Computed values

| crystal | symmetry | case | method | remark | result | measured |
|---|---|---|---|---|---|---|
| LaMn₂Ni₃ | Cmmm | (1 0 0) surface | DFT (r2SCAN) | - | surface energy 1.50 J m-2 | - |
| InScSe₂ | R3̄m | (0001) surface | r²SCAN+rVV10 | may be polar | surface energy 0.62 J m-2 | - |
| Nb₂O₇Ra₂ | Cmc2₁ | - | r²SCAN+rVV10 | - | volume per atom 15.6 Å^3/atom | - |
| In₂O₅Ti | Cmcm | - | hybrid DFT (HSE06) | - | calculated electronic band gap 4.22 eV | - |
| bixbyite In₂O₃ | - | - | hybrid DFT (HSE06) | - | calculated electronic band gap 2.65 eV | band gap 2.8 eV (cubic) |
| Li3BiO4 | P2/c | - | r²SCAN+rVV10 | - | ΔHf -1.72 eV/atom | - |
| P₈Pt₃Rh | R3̄ | - | DFT (r2SCAN) | - | volume per atom 15.5 Å^3/atom | - |
| Sc3TaMo4O20 | P-1 | - | r²SCAN+U | - | volume per atom 15.9 Å^3/atom | - |
| FHOSn | P2₁2₁2₁ | - | r²SCAN+rVV10 | - | shear elastic modulus 8 GPa; E-modulus 21 GPa | - |
| Ge | Cmcm | - | r²SCAN+rVV10 | - | ΔHf 0.12 eV/atom | - |
| Ag₅MnSb₂ | Pmm2 | (0 1 2) surface | DFT (r2SCAN) | - | surface energy 0.53 J m-2 | - |
| La12CuMg5Pt5TaO36 | P-1 | - | an optimally tuned hybrid with spin-orbit coupling | - | calculated electronic band gap 2.48 eV | - |